First-principles data

| Crystal | Symmetry | Theory | Atomic volume [Å3/atom] |
|---|---|---|---|
| La<sub>5</sub>Mg<sub>4</sub>Sn | P4/mmm | r2SCAN | 31.5 |
| Zr3Zn2Al | P4/mmm | r2SCAN | 18.6 |